r2SCAN+rVV10 run on amorphous SiO2 with 4.1 OH per nm², reaction O-H* + Ru(dmbd)(CO)3 → O-Ru(CO)3(dmbd·H)* (Ru(dmbd)(CO)3 = tricarbonyl(2,3-dimethylbutadiene)ruthenium) at a full inhibitor layer of trimethoxy(propyl)silane (bound by Si(nPr)(OMe)3 + H* → SiC5H13O2* + CH4O; 2.8 per nm²), less one molecule per cell,, 1.45 nm² cell (remark: not checked against measurements; an unconfirmed saddle; one patch of a glass that a learned potential made; the slab has a lower form) finished: apparent barrier (transition state vs. separated reactants) = 1.13 eV, ΔE‡ (from the adsorbed state) = 2.03 eV